DFT results

CuPt-ordered InGaSb2 [R3m], +1.5% biaxial strain in the (0001) plane, other dimensions held / PET-OMat-S (machine-learned potential) / energy difference ΔE with respect to the unstrained lattice 4.301 meV atom⁻¹ / mean in-plane stress (negative in compression) 1.310 GPa
tetragonal Pt2CuAl6 [No. 139], +0.75% (001) biaxial strain / EAM (force field) / energy difference ΔE with respect to the unstrained lattice 0.391 meV atom⁻¹ / mean in-plane stress (negative in compression) 0.490 GPa
GeSi3 [Fmm2], -1% biaxial strain in the (100) plane / PET-MAD-S 1.6 (machine-learned potential) / energy difference ΔE with respect to the unstrained lattice 2.149 meV atom⁻¹ / mean in-plane stress (negative in compression) -1.573 GPa
rhombohedral ZrTiN2 [No. 166], -1.6% (0001) biaxial strain / SevenNet-l3i5 (machine-learned potential) / energy difference ΔE with respect to the unstrained lattice 7.271 meV atom⁻¹ / mean in-plane stress (negative in compression) -6.779 GPa
trigonal Sn4Ge7Si [No. 156], -0.8% (0001) biaxial strain / DFT (LDA) (remark: doubtful) / energy difference ΔE with respect to the unstrained lattice 1.560 meV atom⁻¹
NiCoO2 [R-3m], +2.25% biaxial strain in the (0001) plane / rigid-ion Morse (force field) / energy difference ΔE with respect to the unstrained lattice 5.900 meV atom⁻¹ / mean in-plane stress (negative in compression) 3.017 GPa
GeSn5N8 [F-43m], +3% uniaxial strain along [001] / DFT-PBEsol / energy difference ΔE with respect to the unstrained lattice 6.912 meV atom⁻¹ / tension-positive uniaxial stress 6.005 GPa
rhombohedral Zr2Fe2AsI [No. 160], shear strain of +3.6% between the [1-100] and [0001] directions / SevenNet-l3i5 (machine-learned potential) / energy difference ΔE with respect to the unstrained lattice 2.678 meV atom⁻¹ / tangential stress 1.278 GPa
trigonal In6N2As3Sb [No. 156], [11-20] axis strained uniaxially by -3% / PET-OMat-S (machine-learned potential) / energy difference ΔE with respect to the unstrained lattice 3.565 meV atom⁻¹ / tension-positive uniaxial stress -1.464 GPa
orthorhombic Zr2SiGeO8 [No. 47], (010) in-plane biaxial strain of -1.5%, no out-of-plane cell relaxation / PET-MAD-S 1.6+D3(BJ) (machine-learned potential) / energy difference ΔE with respect to the unstrained lattice 10.06 meV atom⁻¹ / mean in-plane stress (negative in compression) -10.37 GPa
cubic MgAl2S4 (magnesium thioaluminate) [No. 227], (001) in-plane biaxial strain of +1%, no out-of-plane cell relaxation / DFT-PBEsol / energy difference ΔE with respect to the unstrained lattice 1.885 meV atom⁻¹ / mean in-plane stress (negative in compression) 1.741 GPa
cubic Ba2ZrTiO6 [No. 225], +1% (001) biaxial strain / DFT-r2SCAN / energy difference ΔE with respect to the unstrained lattice 2.928 meV atom⁻¹ / mean in-plane stress (negative in compression) 3.338 GPa